Simulation summary

## Fr$_{2}$RbF$_{3}$ (Immm)
r2SCAN + spin-orbit coupling results
spin splitting of the valence band: 0.00 meV
spin-splitting parameter α of the valence band: 0.00 eV Å
magnitude of the conduction-band spin splitting: 0.00 meV
SOC-induced spin-splitting parameter α (conduction band): 0.00 eV Å

## LaCu$_{3}$Co$_{4}$O$_{12}$ (Im$\bar{3}$)
r2SCAN + spin-orbit coupling results
spin splitting of the valence band: 0.00 meV
spin-splitting parameter α of the valence band: 0.00 eV Å
conduction-band split-off energy: 0.031 eV
magnitude of the conduction-band spin splitting: 0.00 meV
SOC-induced spin-splitting parameter α (conduction band): 0.00 eV Å

## C$_{20}$H$_{8}$Br$_{2}$O$_{2}$ (P2$_{1}$/c)
r2SCAN + spin-orbit coupling results
spin splitting of the valence band: 0.00 meV
spin-splitting parameter α of the valence band: 0.00 eV Å
magnitude of the conduction-band spin splitting: 0.00 meV
SOC-induced spin-splitting parameter α (conduction band): 0.00 eV Å

## C$_{24}$H$_{24}$N$_{2}$O$_{8}$ (P$\bar{1}$)
r2SCAN + spin-orbit coupling results
spin splitting of the valence band: 0.00 meV
spin-splitting parameter α of the valence band: 0.00 eV Å
magnitude of the conduction-band spin splitting: 0.00 meV
SOC-induced spin-splitting parameter α (conduction band): 0.00 eV Å

## C$_{4}$H$_{2}$O$_{4}$ (P2$_{1}$/m)
r2SCAN + spin-orbit coupling results
spin splitting of the valence band: 0.00 meV
spin-splitting parameter α of the valence band: 0.00 eV Å
magnitude of the conduction-band spin splitting: 0.00 meV
SOC-induced spin-splitting parameter α (conduction band): 0.00 eV Å

## LaInF$_{6}$ (Fm$\bar{3}$m)
r2SCAN + spin-orbit coupling results
spin splitting of the valence band: 0.00 meV
spin-splitting parameter α of the valence band: 0.00 eV Å
magnitude of the conduction-band spin splitting: 0.00 meV
SOC-induced spin-splitting parameter α (conduction band): 0.00 eV Å

## RbLaTeBr$_{2}$ (Cmcm)
r2SCAN + spin-orbit coupling results
spin splitting of the valence band: 0.00 meV
spin-splitting parameter α of the valence band: 0.00 eV Å
magnitude of the conduction-band spin splitting: 0.00 meV
SOC-induced spin-splitting parameter α (conduction band): 0.00 eV Å

## C$_{9}$H$_{10}$O$_{4}$ (P$\bar{1}$)
r2SCAN + spin-orbit coupling results
spin splitting of the valence band: 0.00 meV
spin-splitting parameter α of the valence band: 0.00 eV Å
magnitude of the conduction-band spin splitting: 0.00 meV
SOC-induced spin-splitting parameter α (conduction band): 0.00 eV Å

## AgGaCr$_{2}$O$_{8}$ (P$\bar{3}$)
r2SCAN + spin-orbit coupling results
spin splitting of the valence band: 0.00 meV
spin-splitting parameter α of the valence band: 0.00 eV Å
magnitude of the conduction-band spin splitting: 0.00 meV
SOC-induced spin-splitting parameter α (conduction band): 0.00 eV Å

## K$_{2}$Co$_{2}$PdO$_{6}$ (C2/m)
r2SCAN + spin-orbit coupling results
spin splitting of the valence band: 0.00 meV
spin-splitting parameter α of the valence band: 0.00 eV Å
magnitude of the conduction-band spin splitting: 0.00 meV
SOC-induced spin-splitting parameter α (conduction band): 0.00 eV Å

## Li$_{5}$PaS$_{5}$ (C2/m)
r2SCAN + spin-orbit coupling results
spin splitting of the valence band: 0.00 meV
spin-splitting parameter α of the valence band: 0.00 eV Å
magnitude of the conduction-band spin splitting: 0.00 meV
SOC-induced spin-splitting parameter α (conduction band): 0.00 eV Å

## PtGaTaO6 (P42nm)
r2SCAN + spin-orbit coupling results
spin splitting of the valence band: 68 meV
magnitude of the conduction-band spin splitting: 0.00 meV
SOC-induced spin-splitting parameter α (conduction band): 0.08 eV Å